Relaxed structures from a DFT study of Zr(NMe2)4 adsorbed on fluorinated bixbyite Y2O3(111), with 3.1 bridging F per nm²

They can include metastable forms and reference structures, such as a clean host or a free molecule. Learned potentials proposed many of the starting structures, and made any amorphous part.

A slab (C8F12H24N4O66Y48Zr), relaxed in r2SCAN+rVV10 with the first 43 atoms held:
163
Lattice="14.9658 0 0 -7.4829 12.9608 0 0 0 33" pbc="T T F"
F 4.047 0.017 5.001
F 12.923 3.493 5
F 5.474 9.456 5.006
F 0.049 6.609 5.212
F -1.782 9.61 5.212
F 1.732 9.696 5.212
O 3.622 6.319 5.573
O -3.82 6.661 5.574
O 0.197 12.935 5.573
O 10.936 0.109 5.799
O 9.258 3.16 5.781
O 2.113 3.43 5.799
O 5.593 3.358 5.781
O 7.597 6.435 5.781
O 9.4 9.412 5.8
Y -1.974 5.538 6.064
Y 3.67 8.479 6.064
Y -1.698 11.896 6.064
Y 3.773 2.04 6.223
Y 7.346 2.067 6.154
Y 11.31 2.242 6.223
Y 9.499 5.325 6.154
Y 5.602 5.561 6.154
Y 7.366 8.671 6.223
Y 0 8.637 6.348
Y 1.764 5.469 6.401
Y -3.626 8.694 6.401
Y 1.86 11.75 6.401
Y 0.272 2.369 6.498
Y -5.563 11.536 6.499
Y 5.291 12.004 6.497
O 1.866 0.789 6.745
O 13.347 1.215 6.743
O 7.237 10.947 6.746
O 5.519 0.789 7.097
O 11.52 4.381 7.097
O -0.263 4.499 7.071
O 5.409 7.783 7.095
O 3.713 10.479 7.072
O -3.451 10.934 7.072
O -1.658 7.551 7.281
O 1.77 7.746 7.28
O -0.112 10.617 7.281
O 7.583 2.309 8.303
O 5.692 5.233 8.294
O 9.161 5.391 8.291
O 7.753 8.579 8.45
O 11.034 1.943 8.462
O 3.642 2.414 8.464
O 2.027 5.158 8.616
O -4.042 8.622 8.618
O 1.997 12.161 8.619
O 0.258 2.136 8.726
O -5.736 11.661 8.729
O 5.5 12.103 8.713
Y 2.126 0.922 9.105
Y 13.093 1.364 9.083
Y 7.23 10.652 9.085
Y 5.633 1.333 9.196
Y 10.993 4.206 9.182
Y 5.816 7.405 9.183
Y 0.006 4.322 9.3
Y 7.48 4.313 9.338
Y -3.719 10.78 9.325
Y 3.729 10.797 9.289
Y 3.961 4.429 9.443
Y 9.323 7.299 9.43
Y 9.135 1.224 9.48
Y 1.86 7.297 9.515
Y -2.121 7.692 9.505
Y 0.228 10.971 9.52
O -0.249 6.485 9.892
O 1.969 9.522 9.89
O -1.723 9.897 9.87
O 12.944 3.481 9.991
O 5.476 9.454 9.978
O -3.443 12.959 10.052
O 7.194 0.088 10.203
O 11.296 6.206 10.159
O 3.915 6.69 10.169
O 5.768 3.242 10.341
O 9.287 3.398 10.367
O 7.372 6.32 10.364
O 13.184 0.884 11.311
O 1.677 1.084 11.349
O 7.592 10.979 11.303
O 0.28 4.138 11.53
O 3.437 4.255 11.54
O 9.422 7.851 11.5
O 3.794 11.136 11.488
O 9.56 0.848 11.591
O -3.972 10.631 11.593
O 1.609 7.456 11.841
O -1.887 7.812 11.843
O 0.219 10.728 11.814
Y -0.255 6.262 12.118
Y 2.179 9.669 12.126
Y -1.752 3.164 12.197
Y 5.613 9.855 12.179
Y -1.859 9.983 12.164
Y 7.47 12.957 12.222
Y -3.893 12.872 12.258
Y 3.625 6.424 12.397
Y -3.792 6.585 12.392
Y 7.659 0.007 12.498
Y 11.348 0.149 12.534
Y 1.969 3.087 12.548
Y 9.387 3.089 12.51
Y 5.453 3.357 12.479
Y 7.615 6.578 12.51
Y 9.156 9.694 12.531
O 7.371 2.271 12.766
O -2.108 5.198 12.803
O 4.001 8.563 12.806
O 9.37 5.284 12.884
O 5.681 5.513 12.879
O 7.265 8.676 13.045
O 3.843 1.952 13.06
O 11.377 2.305 13.065
O -1.928 12.12 13.075
F -5.766 11.979 13.336
F -0.05 2.018 13.391
F 5.762 11.9 13.393
F 2.137 11.886 13.506
F 1.971 5.172 13.593
F -4.227 8.508 13.669
H 0.558 8.729 13.968
H 0.744 10.454 14.427
C 0.228 9.521 14.678
N -1.226 9.668 14.659
H 5.505 1.339 14.785
H -1.468 7.562 14.82
N 7.284 0.21 15.04
H 6.91 2.297 15.207
Zr -1.803 11.725 15.227
H -2.859 8.499 15.333
C -1.774 8.492 15.334
H 1.973 0.491 15.382
C 6.418 1.335 15.4
H -5.482 10.957 15.395
N -3.793 12.232 15.508
H 9.103 1.114 15.635
H 3.497 1.359 15.606
H -3.943 10.128 15.613
H 0.595 9.188 15.656
H 1.588 12.314 15.761
C 8.466 0.25 15.891
C 2.952 0.457 15.884
C -4.504 11.027 15.893
H -1.413 8.422 16.369
H 6.134 1.308 16.467
H 8.2 0.346 16.952
H 2.75 0.485 16.966
H -4.686 10.977 16.976
H 0.488 10.614 17.088
N -1.449 11.43 17.29
C -0.259 10.827 17.853
H -3.208 12.34 17.999
H -0.484 9.882 18.374
C -2.315 11.843 18.375
H 0.221 11.486 18.593
H -2.635 10.989 18.993
H -1.803 12.545 19.053

A slab (C8F12H24N4O66Y48Zr), relaxed in r2SCAN+rVV10 with the first 43 atoms held:
163
Lattice="14.9658 0 0 -7.4829 12.9608 0 0 0 33" pbc="T T F"
F 4.047 0.017 5.001
F 12.923 3.493 5
F 5.474 9.456 5.006
F 0.049 6.609 5.212
F -1.782 9.61 5.212
F 1.732 9.696 5.212
O 3.622 6.319 5.573
O -3.82 6.661 5.574
O 0.197 12.935 5.573
O 10.936 0.109 5.799
O 9.258 3.16 5.781
O 2.113 3.43 5.799
O 5.593 3.358 5.781
O 7.597 6.435 5.781
O 9.4 9.412 5.8
Y -1.974 5.538 6.064
Y 3.67 8.479 6.064
Y -1.698 11.896 6.064
Y 3.773 2.04 6.223
Y 7.346 2.067 6.154
Y 11.31 2.242 6.223
Y 9.499 5.325 6.154
Y 5.602 5.561 6.154
Y 7.366 8.671 6.223
Y 0 8.637 6.348
Y 1.764 5.469 6.401
Y -3.626 8.694 6.401
Y 1.86 11.75 6.401
Y 0.272 2.369 6.498
Y -5.563 11.536 6.499
Y 5.291 12.004 6.497
O 1.866 0.789 6.745
O 13.347 1.215 6.743
O 7.237 10.947 6.746
O 5.519 0.789 7.097
O 11.52 4.381 7.097
O -0.263 4.499 7.071
O 5.409 7.783 7.095
O 3.713 10.479 7.072
O -3.451 10.934 7.072
O -1.658 7.551 7.281
O 1.77 7.746 7.28
O -0.112 10.617 7.281
O 7.594 2.32 8.311
O 5.715 5.24 8.304
O 9.173 5.421 8.316
O 11.024 1.944 8.468
O 3.652 2.428 8.457
O 7.777 8.573 8.48
O 2.049 5.156 8.608
O -4.044 8.605 8.632
O 1.99 12.157 8.619
O 0.254 2.136 8.709
O -5.748 11.671 8.709
O 5.496 12.1 8.706
Y 2.121 0.931 9.09
Y 13.095 1.357 9.074
Y 7.235 10.657 9.08
Y 5.638 1.342 9.186
Y 10.986 4.215 9.205
Y 5.855 7.406 9.191
Y 0.012 4.32 9.278
Y -3.734 10.79 9.284
Y 3.722 10.805 9.28
Y 7.495 4.327 9.376
Y 9.143 1.231 9.485
Y 3.979 4.431 9.453
Y 1.888 7.289 9.501
Y 9.352 7.288 9.538
Y -2.113 7.673 9.522
Y 0.222 10.925 9.508
O -0.216 6.484 9.876
O 1.973 9.516 9.878
O -1.759 9.896 9.891
O 4.035 0.02 9.989
O 12.95 3.466 9.952
O 5.468 9.467 9.961
O 7.202 0.042 10.167
O 11.316 6.205 10.208
O 3.947 6.689 10.173
O 5.773 3.237 10.359
O 9.276 3.428 10.438
O 7.401 6.329 10.424
O 13.189 0.855 11.307
O 1.649 1.092 11.326
O 7.615 10.999 11.302
O 0.299 4.095 11.474
O -4.08 10.672 11.474
O 3.751 11.141 11.491
O 9.541 0.842 11.593
O 3.439 4.266 11.555
O 9.496 7.782 11.688
O 1.654 7.459 11.82
O 0.188 10.62 11.835
O -1.802 7.803 11.873
Y -1.737 3.126 12.135
Y -0.174 6.221 12.099
Y 2.168 9.645 12.117
Y 5.592 9.882 12.148
Y -1.996 10.014 12.134
Y -3.874 12.898 12.188
Y 7.484 12.955 12.244
Y 3.648 6.424 12.386
Y 0.076 12.867 12.384
Y 11.317 0.136 12.544
Y 1.955 3.08 12.538
Y 5.432 3.313 12.503
Y -3.635 6.632 12.537
Y 9.175 9.737 12.52
Y 9.325 2.97 12.62
Y 7.601 6.615 12.628
O -2.03 5.163 12.685
O 7.286 2.115 12.792
O 4.016 8.564 12.817
O -1.961 12.137 12.825
O 5.688 5.479 12.916
O 7.235 8.722 12.948
O 3.794 1.961 13.061
O 11.39 2.299 13.051
O 9.39 5.252 13.169
F -0.055 2.025 13.393
F 5.747 11.897 13.394
F -5.708 11.979 13.404
F 1.84 5.22 13.529
F -3.782 8.917 13.511
F 2.032 11.94 13.546
H 11.639 4.009 14.929
H -1.823 4.868 15.014
N 11.428 6.125 15.101
H 9.625 8.08 15.09
H 8.053 8.903 15.088
H 9.203 1.087 15.159
H 7.003 2.439 15.152
N 8.984 3.199 15.181
H 6.01 7.672 15.215
H 7.111 4.184 15.265
Zr 9.441 5.303 15.339
N 7.935 6.804 15.268
C 12.124 4.873 15.415
H 10.677 1.998 15.524
C 8.621 8.073 15.531
C 7.588 3.249 15.606
H 6.036 5.946 15.581
C 9.598 1.979 15.68
H -1.882 7.287 15.712
H -3.423 8.141 15.726
C 6.561 6.885 15.75
C -2.958 7.178 15.926
H 12.173 4.702 16.498
H 8.736 8.287 16.603
H 9.395 1.82 16.748
H 7.486 3.207 16.7
H 6.52 7.12 16.823
H -3.056 6.952 16.998
H 10.68 3.476 17.523
N 9.487 5.219 17.459
H 8.285 6.884 17.928
C 10.178 4.177 18.191
C 8.855 6.098 18.418
H 9.486 3.595 18.823
H 10.944 4.592 18.867
H 8.159 5.547 19.073
H 9.591 6.581 19.081

A slab (C8F12H24N4O66Y48Zr), relaxed in r2SCAN+rVV10 with the first 43 atoms held:
163
Lattice="14.9658 0 0 -7.4829 12.9608 0 0 0 33" pbc="T T F"
F 4.047 0.017 5.001
F 12.923 3.493 5
F 5.474 9.456 5.006
F 0.049 6.609 5.212
F -1.782 9.61 5.212
F 1.732 9.696 5.212
O 3.622 6.319 5.573
O -3.82 6.661 5.574
O 0.197 12.935 5.573
O 10.936 0.109 5.799
O 9.258 3.16 5.781
O 2.113 3.43 5.799
O 5.593 3.358 5.781
O 7.597 6.435 5.781
O 9.4 9.412 5.8
Y -1.974 5.538 6.064
Y 3.67 8.479 6.064
Y -1.698 11.896 6.064
Y 3.773 2.04 6.223
Y 7.346 2.067 6.154
Y 11.31 2.242 6.223
Y 9.499 5.325 6.154
Y 5.602 5.561 6.154
Y 7.366 8.671 6.223
Y 0 8.637 6.348
Y 1.764 5.469 6.401
Y -3.626 8.694 6.401
Y 1.86 11.75 6.401
Y 0.272 2.369 6.498
Y -5.563 11.536 6.499
Y 5.291 12.004 6.497
O 1.866 0.789 6.745
O 13.347 1.215 6.743
O 7.237 10.947 6.746
O 5.519 0.789 7.097
O 11.52 4.381 7.097
O -0.263 4.499 7.071
O 5.409 7.783 7.095
O 3.713 10.479 7.072
O -3.451 10.934 7.072
O -1.658 7.551 7.281
O 1.77 7.746 7.28
O -0.112 10.617 7.281
O 7.592 2.302 8.315
O 5.698 5.221 8.31
O 9.165 5.39 8.303
O 11.025 1.936 8.478
O 3.658 2.436 8.468
O 7.761 8.583 8.455
O 2.051 5.154 8.619
O -4.039 8.608 8.608
O 1.993 12.157 8.632
O 0.251 2.147 8.707
O -5.757 11.669 8.711
O 5.499 12.098 8.709
Y 2.115 0.938 9.077
Y 13.097 1.362 9.08
Y 7.231 10.656 9.09
Y 5.643 1.338 9.205
Y 10.973 4.188 9.192
Y 5.826 7.404 9.184
Y 0.015 4.329 9.282
Y -3.746 10.788 9.28
Y 3.73 10.796 9.285
Y 7.486 4.303 9.378
Y 9.332 7.298 9.449
Y 9.127 1.221 9.531
Y 3.981 4.423 9.485
Y 1.869 7.3 9.508
Y -2.113 7.682 9.5
Y 0.224 10.952 9.521
O -0.23 6.491 9.876
O 1.968 9.53 9.892
O -1.754 9.907 9.877
O 4.015 0.01 9.956
O 12.951 3.486 9.965
O 5.483 9.454 9.99
O 7.205 0.059 10.216
O 11.305 6.199 10.17
O 3.918 6.698 10.166
O 5.817 3.208 10.437
O 9.27 3.385 10.418
O 7.402 6.342 10.354
O 13.204 0.861 11.3
O 1.634 1.105 11.309
O 7.607 10.983 11.326
O 0.292 4.144 11.498
O 9.458 7.853 11.549
O -4.077 10.654 11.48
O 3.792 11.149 11.481
O 3.445 4.268 11.589
O 9.486 0.85 11.676
O 1.618 7.48 11.838
O -1.85 7.801 11.819
O 0.184 10.626 11.872
Y -0.222 6.261 12.112
Y 2.186 9.673 12.134
Y -1.999 10.004 12.098
Y -3.903 12.902 12.138
Y -1.719 3.17 12.153
Y 5.624 9.861 12.19
Y 7.48 12.959 12.245
Y 3.625 6.451 12.385
Y -3.747 6.591 12.383
Y 11.329 0.143 12.524
Y 7.636 6.599 12.496
Y 9.175 9.726 12.538
Y 0.082 12.812 12.512
Y 1.947 3.091 12.552
Y 9.424 3.066 12.632
Y 5.394 3.393 12.627
O -1.982 12.142 12.687
O -2.08 5.198 12.812
O 5.675 5.59 12.777
O 4.008 8.584 12.826
O 9.384 5.298 12.9
O 11.431 2.316 12.965
O 3.777 1.945 13.059
O 7.286 8.693 13.061
O 7.35 2.197 13.169
F -0.05 2.031 13.394
F 5.747 11.907 13.402
F -5.697 11.993 13.394
F -3.888 8.748 13.532
F 2.111 11.821 13.526
F 1.887 5.212 13.566
H 5.041 0.912 14.912
H -2.44 12.136 14.945
H 11.148 3.949 15.112
H 6.013 5.665 15.142
N 6.957 0.043 15.216
H 11.109 1.474 15.185
N 9.417 2.741 15.205
N 5.755 3.556 15.163
H 7.508 4.752 15.185
H 9.564 0.621 15.27
Zr 7.37 2.118 15.349
H -0.308 10.904 15.264
C 5.504 0.051 15.413
H 9.66 4.819 15.488
C 10.099 1.516 15.618
H 3.94 2.593 15.613
C 6.472 4.764 15.568
C 10.198 3.887 15.661
H 3.863 4.358 15.683
H 1.131 11.81 15.741
C 0.044 11.804 15.8
C 4.499 3.484 15.899
H 5.225 0.063 16.476
H 10.19 1.442 16.712
H 10.438 3.807 16.73
H 6.519 4.872 16.659
H -0.249 11.675 16.85
H 4.666 3.461 16.987
N 7.412 2.158 17.473
H 8.41 4.021 17.539
H 6.455 0.341 17.947
C 8.017 3.254 18.206
C 6.909 1.202 18.433
H 8.851 2.907 18.839
H 7.294 3.742 18.881
H 7.713 0.824 19.086
H 6.151 1.648 19.098

A slab (C8F12H24N4O66Y48Zr), relaxed in r2SCAN+rVV10 with the first 43 atoms held:
163
Lattice="14.9658 0 0 -7.4829 12.9608 0 0 0 33" pbc="T T F"
F 4.047 0.017 5.001
F 12.923 3.493 5
F 5.474 9.456 5.006
F 0.049 6.609 5.212
F -1.782 9.61 5.212
F 1.732 9.696 5.212
O 3.622 6.319 5.573
O -3.82 6.661 5.574
O 0.197 12.935 5.573
O 10.936 0.109 5.799
O 9.258 3.16 5.781
O 2.113 3.43 5.799
O 5.593 3.358 5.781
O 7.597 6.435 5.781
O 9.4 9.412 5.8
Y -1.974 5.538 6.064
Y 3.67 8.479 6.064
Y -1.698 11.896 6.064
Y 3.773 2.04 6.223
Y 7.346 2.067 6.154
Y 11.31 2.242 6.223
Y 9.499 5.325 6.154
Y 5.602 5.561 6.154
Y 7.366 8.671 6.223
Y 0 8.637 6.348
Y 1.764 5.469 6.401
Y -3.626 8.694 6.401
Y 1.86 11.75 6.401
Y 0.272 2.369 6.498
Y -5.563 11.536 6.499
Y 5.291 12.004 6.497
O 1.866 0.789 6.745
O 13.347 1.215 6.743
O 7.237 10.947 6.746
O 5.519 0.789 7.097
O 11.52 4.381 7.097
O -0.263 4.499 7.071
O 5.409 7.783 7.095
O 3.713 10.479 7.072
O -3.451 10.934 7.072
O -1.658 7.551 7.281
O 1.77 7.746 7.28
O -0.112 10.617 7.281
O 7.583 2.326 8.291
O 5.712 5.232 8.296
O 9.178 5.421 8.306
O 11.048 1.949 8.444
O 3.653 2.421 8.452
O 7.764 8.582 8.463
O 2.016 5.153 8.628
O -4.042 8.618 8.604
O 2.006 12.128 8.613
O 0.255 2.159 8.72
O -5.736 11.65 8.722
O 5.496 12.096 8.714
Y 2.118 0.93 9.083
Y 13.105 1.361 9.08
Y 7.234 10.656 9.09
Y 5.645 1.327 9.187
Y 11.002 4.216 9.188
Y 5.822 7.409 9.183
Y -0.011 4.35 9.337
Y -3.715 10.78 9.321
Y 3.731 10.794 9.302
Y 9.157 1.22 9.419
Y 7.491 4.32 9.351
Y 3.974 4.417 9.439
Y -2.113 7.675 9.427
Y 1.847 7.26 9.532
Y 9.334 7.311 9.476
Y 0.241 10.921 9.524
O 1.978 9.488 9.881
O -1.72 9.809 9.946
O 4.026 0.002 9.965
O 12.946 3.465 9.973
O -0.295 6.534 9.975
O 5.479 9.462 9.992
O 7.236 0.05 10.132
O 11.341 6.239 10.167
O 3.934 6.671 10.151
O 9.292 3.391 10.347
O 5.803 3.217 10.367
O 7.383 6.344 10.38
O 13.199 0.861 11.309
O 1.654 1.09 11.316
O 7.608 10.98 11.318
O 9.596 0.856 11.5
O 3.463 4.222 11.519
O -4.018 10.665 11.548
O 3.74 11.102 11.541
O 0.286 4.128 11.557
O 9.474 7.842 11.586
O 1.662 7.392 11.815
O 0.275 10.681 11.865
Y 2.185 9.554 12.104
Y -1.739 3.119 12.165
Y 5.613 9.853 12.198
Y -3.886 12.92 12.172
Y 7.483 12.956 12.248
Y -0.206 6.234 12.346
Y -1.896 10.159 12.25
Y 3.67 6.374 12.374
Y 0.169 12.949 12.379
Y 9.38 3.029 12.494
Y 1.979 3.075 12.543
Y 5.469 3.291 12.519
Y 11.107 6.476 12.466
Y 7.595 6.572 12.532
Y 9.157 9.738 12.531
Y 11.316 0.144 12.553
O -2.138 5.145 12.672
O -1.817 7.909 12.684
O -1.895 12.324 12.659
O 9.315 5.216 12.824
O 4.041 8.513 12.803
O 7.387 2.196 12.877
O 5.706 5.461 12.89
O 3.808 1.961 13.076
O 11.377 2.295 13.063
O 7.276 8.685 13.055
F -0.043 2.006 13.405
F 5.756 11.892 13.393
F -5.719 11.996 13.398
F 2.07 5.139 13.576
F -4.07 8.815 13.747
F 2.031 12.23 13.657
H 0.834 8.603 14.211
N -0.19 6.856 14.726
H 1.888 7.302 14.786
N -1.958 10.163 14.772
H 0.167 10.346 14.818
H -0.314 4.746 14.918
C 0.915 7.784 14.941
Zr -2.13 7.968 14.871
H -2.959 12.023 14.866
N -3.786 6.558 14.997
H -4.022 10.604 15.02
H -2.441 4.939 15.145
H -0.718 11.832 15.128
H 9.133 6.092 15.195
H 9.493 7.835 15.162
H 10.839 4.495 15.301
C -0.724 10.746 15.3
C -3.044 11.007 15.278
C -0.016 5.624 15.509
C 9.849 6.866 15.512
C 11.576 5.269 15.561
H 1.032 5.475 15.779
H 0.928 8.262 15.929
H -0.62 5.605 16.421
H -0.622 10.587 16.384
H -3 11.107 16.371
H 9.831 6.879 16.611
H 11.654 5.309 16.658
H -3.673 8.776 16.709
N -1.724 7.96 16.917
C -2.931 8.526 17.485
H 0.152 7.279 17.566
C -0.768 7.704 17.961
H -2.739 9.46 18.035
H -3.434 7.83 18.174
H -0.504 8.624 18.507
H -1.162 6.997 18.71
